Calculated properties

AlN (aluminum nitride) (P63mc), ordered substitutional alloy with Zn occupying 1/8 of the Al sites, wurtzite phase, neutral Al7ZnN8 cell with P3m1 symmetry, under uniaxial tensile stress in the [0001] direction
functional: RPBE
σ_true (tension, ε = 14.3%): 33.3 GPa
σ_true (tension, ε = 15%): 32.7 GPa

InP (indium phosphide), O replacing P, N↑ − N↓ equivalent to 0 μB at q = +1 and 1 μB at q = 0
functional: HISS
remark: this method missed its lab check
ε(+/0) − Ev: 1.40 eV
Ec − ε(+/0): 0.33 eV

(CN)_Te in free-standing monolayer 2H-MoTe2
functional: r2SCAN+rVV10 with spin–orbit coupling
remark: such values missed their lab check
ε(+/0) − Ev: 0.56 eV
Ec − ε(+/0): 0.47 eV
position of the +1/0 defect transition level relative to E_vac: -4.38 eV
ε(0/-) − Ev: 1.01 eV
Ec − ε(0/-): 0.02 eV
position of the 0/-1 defect transition level relative to E_vac: -3.93 eV

oxygen vacancy (V_O) close to the interface between amorphous HfO2 and amorphous InGa3Zn2O8, distance to interface 1 = 0.7 Å, in a-InGa3Zn2O8, neighbors 1 × Ga, 1 × Hf, 1 × Zn, EF − E_VBM(a-InGa3Zn2O8) = 0, μ from the O2 molecule
functional: HSE06 hybrid DFT
remark: one site in one model; a nearby site is lower; a lower state of another sort isn't counted; not converged with the cell's size; a lower structure may be missing; not checked against measurements
formation energy for a defect charge of +2: -2.88 eV

gas-phase dissociative electron attachment e⁻ + HfCl(OEt) → HfCl⁻ + OEt
functional: B2GP-PLYP-D3(BJ)//ωB97X-D3(BJ)
remark: not checked against measurements; the spin-orbit correction may lower a closed shell slightly too much; a structure keeps a stray imaginary mode
0 K thermochemical limit for the reaction: 5.16 eV

neutral Sc atom interacting with a neutral Os atom in vacuum, spin treatment: unrestricted, state: lowest found
functional: scalar-relativistic ωB97M-V
remark: unlike r2SCAN's
twice the total spin projection (2S_z) at 0.3 Å: 1

one W adatom on free-standing monolayer 1H-MoS2 with one Mo replaced by Re
functional: rev-vdW-DF2 on r2SCAN+rVV10 geometries
remark: not checked against measurements; a trap on the path costs more to leave
cross-layer diffusion barrier starting at the landing site: 2.57 eV

rutile TiO2 with 2 Sc for Ti and 1 O vacancy in 8 formula units, lowest arrangement found, (110) film clamped to the lattice of MoO2, space group Cm, the ideal rutile cell's axes a ≤ b, single domain at 0 K and fixed strain
functional: r2SCAN+rVV10 with PBEsol's Born charges and ε∞
remark: this method missed its lab check; for one orientation of the dopants; r2SCAN+rVV10 missed a lab check of how strain shifts anatase's soft mode; undoped rutile TiO2 comes out much too soft
out-of-plane polarization change ΔP⊥ under a field of 1 MV/cm applied in the softer sense: 0.83 μC cm⁻²
ESD (1 MV/cm, field normal to film, softer sense): 0.42 J/cm³